DFT results

bare TiN (100) substrate, surface N atom (bonded to H and 5 Ti; level with the adsorbate-free surface's top heavy atom) beside reacted HCOOH (split into CHO2 (on Ti) and H (on N)), 0.86 nm⁻² coverage
functional: r2SCAN+rVV10
remark: other products may be lower
bonded N–H distance: 1.02 Å
min. N-Ti bond distance: 2.20 Å
max. N-Ti bond distance: 2.26 Å

α-cristobalite SiO2(101) slab with single (Q3) silanols at a coverage of 4.9 nm⁻², N atom (in a molecule with no bond to the surface; bonded to 2 H and C; accepting an H bond from O, donating an H bond to O) of intact adsorbed aniline, 0.61 nm⁻² coverage
functional: r2SCAN+rVV10
bonded N–H distance: 1.01 Å
bonded N–C distance: 1.40 Å
accepted H-bond length (H···acceptor, O donor): 1.89 Å
H···acceptor distance of the hydrogen bond donated to O: 2.09 Å
height along the surface normal, measured from the adsorbate-free slab's topmost heavy atom: 1.7 Å

β-Si3N4 (0001) with surface densities of 6.0 nm⁻² for NH2 and 6.0 nm⁻² for NH, surface N atom (bonded to 2 H and Si, and to Al of the adsorbate; donating an H bond to N; level with the adsorbate-free surface's top heavy atom; one of 2 alike) beside the adsorbed product of the step N-H* + AlMe2Cl → N-AlMeCl* + CH4, 0.67 nm⁻² coverage
functional: r2SCAN+rVV10
remark: the product may have lower forms
bonded N–H distance: 1.02 Å
bonded N–Si distance: 1.78 Å
d(N–Al_ads): 2.24 Å
H···acceptor distance of the hydrogen bond donated to N: 2.20 Å

hydroxylated α-Al2O3(0001) termination with 15.3 μ-OH/nm², N atom (in a molecule with no bond to the surface; bonded to 2 H and C; accepting an H bond from O) of intact adsorbed aniline, 0.73 nm⁻² coverage
functional: r2SCAN+rVV10
bonded N–H distance: 1.01 Å
bonded N–C distance: 1.40 Å
accepted H-bond length (H···acceptor, O donor): 2.02 Å
height along the surface normal, measured from the adsorbate-free slab's topmost heavy atom: 2.8 Å

bare Cu(111), N atom (bonded to H, N and C, and to Cu of the surface) of intact adsorbed MeNHNH2, coverage 1.14 per nm²
functional: r2SCAN+rVV10
bonded N–H distance: 1.02 Å
internuclear distance of the nitrogen-nitrogen bond: 1.45 Å
bonded N–C distance: 1.46 Å
adsorbate–surface N–Cu bond length: 2.13 Å
height along the surface normal, measured from the adsorbate-free slab's topmost heavy atom: 2.1 Å

clean C54-TiSi2(001), N atom (bonded to 2 H and N, and to Ti of the surface) of intact adsorbed N2H4, 0.64 nm⁻² coverage
functional: r2SCAN+rVV10
remark: the thin slab distorts; the surface is metastable, as it has a lower form
bonded N–H distance: 1.02 Å
internuclear distance of the nitrogen-nitrogen bond: 1.47 Å
adsorbate–surface N–Ti bond length: 2.22 Å
height along the surface normal, measured from the adsorbate-free slab's topmost heavy atom: 2.3 Å

θ-TaN(0001), with a full layer of NH in the places of the next N, surface N atom (bonded to H and 3 Ta, and to Hf of the adsorbate; 0.1 Å above the adsorbate-free surface's top heavy atom; one of 2 alike) beside the adsorbed product of the step N-H* + HfCl4 → N-HfCl3* + HCl, coverage 1.12 per nm²
functional: r2SCAN+rVV10
remark: an idealized termination; the product may have lower forms
bonded N–H distance: 1.02 Å
min. N-Ta bond distance: 2.13 Å
max. N-Ta bond distance: 2.19 Å
d(N–Hf_ads): 2.30 Å

bare AlN(10-10), surface N atom (bonded to H and 3 Al; level with the adsorbate-free surface's top heavy atom) beside reacted HCOOH (split into CHO2 (on Al) and H (on N)), coverage 1.08 per nm²
functional: r2SCAN+rVV10
remark: other products may be lower
bonded N–H distance: 1.02 Å
min. N-Al bond distance: 1.85 Å
max. N-Al bond distance: 1.95 Å

bare Ir(111), N atom (in H3N2; bonded to 2 H and N, and to Ir of the surface) of the adsorbed product of the step N2H4 → NHNH2* + H* (N2H4 dissociates at a bond to H), coverage 0.98 per nm²
functional: r2SCAN+rVV10
remark: the product may have lower forms
bonded N–H distance: 1.02 Å
internuclear distance of the nitrogen-nitrogen bond: 1.44 Å
adsorbate–surface N–Ir bond length: 2.13 Å
height along the surface normal, measured from the adsorbate-free slab's topmost heavy atom: 2.0 Å

bare Co(0001), N atom (in C6H6N; bonded to H and C, and to 2 Co of the surface) of the adsorbed product of the step aniline → NHPh* + H* (aniline dissociates at a bond to H), coverage 1.19 per nm²
functional: r2SCAN+rVV10
remark: the product may have lower forms
bonded N–H distance: 1.02 Å
bonded N–C distance: 1.39 Å
shortest N–Co_surf bond distance: 2.01 Å
d_max(N–Co) to the surface: 2.23 Å
height along the surface normal, measured from the adsorbate-free slab's topmost heavy atom: 1.7 Å

amorphous Si2N2O with 1.7 NH2, 3.4 OH and 3.4 NH per nm², surface N atom (bonded to H and 2 Si; 1.9 Å below the surface's top heavy atom; one of 3 alike)
functional: r2SCAN+rVV10
remark: one small patch, and a learned potential made the glass; the surface is metastable, as it has a lower form
bonded N–H distance: 1.01 Å
min. N-Si bond distance: 1.72 Å
max. N-Si bond distance: 1.73 Å

(0001) face of SiC (4H polytype) bearing one OH per uppermost Si atom, N atom (in C8H25HfN4; bonded to H, 2 C and Hf; donating 2 H bonds to O) of reacted Hf(NMe2)4 (turned into C8H25HfN4 (with H from the slab, on O)), 1.02 nm⁻² coverage
functional: r2SCAN+rVV10
remark: an idealized termination; other products may be lower
bonded N–H distance: 1.02 Å
min. N-C bond distance: 1.47 Å
max. N-C bond distance: 1.48 Å
bonded N–Hf distance: 2.28 Å
r(H···O) of the shortest donated H-bond: 2.04 Å
height along the surface normal, measured from the adsorbate-free slab's topmost heavy atom: 2.2 Å

gaseous diethylamine (HNEt2), N atom (bonded to H and 2 C), isolated molecular species
functional: r2SCAN+rVV10
bonded N–H distance: 1.02 Å
bonded N–C distance: 1.45 Å

2H-molybdenum disulfide [#194], N-H pair (N_S–H_i), 2H, expt. lattice, q = 0, defect point group C_3v
functional: r²SCAN
d(N–H) at the defect: 1.018 Å
net spin magnetic moment: 0 μB

bare Rh(111) slab, N atom (in H3N2; bonded to H and N, and to 2 Rh of the surface) of the adsorbed product of the step N2H4 → NHNH2* + H* (N2H4 dissociates at a bond to H), 1.01 nm⁻² coverage
functional: r2SCAN+rVV10
remark: the product may have lower forms
bonded N–H distance: 1.02 Å
internuclear distance of the nitrogen-nitrogen bond: 1.44 Å
adsorbate–surface N–Rh bond length: 2.07 Å
height along the surface normal, measured from the adsorbate-free slab's topmost heavy atom: 1.7 Å

hydroxylated β-Ga2O3(010) (5.8 terminal OH/nm², 5.8 bridging OH/nm²), N atom (in C6H6N; bonded to H and C, and to Ga of the surface) of the adsorbed product of the step OH* + aniline → NHPh* + H2O, 0.73 nm⁻² coverage
functional: r2SCAN+rVV10
remark: the product may have lower forms
bonded N–H distance: 1.01 Å
bonded N–C distance: 1.38 Å
adsorbate–surface N–Ga bond length: 1.88 Å
height along the surface normal, measured from the adsorbate-free slab's topmost heavy atom: -0.1 Å